Calculated properties

We ran WC on AlCuIrRu [F-43m] and found that its energy of formation is -0.20 eV/atom.

When Sr2PdAl3 [P-6m2] is calculated with GGA-PBEsol, the energy of formation is -0.36 eV/atom.

When SiTeS4 [P2/m] is calculated with PET-MAD-S 1.6+D3(BJ) (machine-learned potential), the energy of formation is -0.32 eV/atom.

We ran r²SCAN on BiSSe<sub>3</sub>Tl<sub>2</sub>Y [Pm] and found that its energy of formation is -1.08 eV/atom.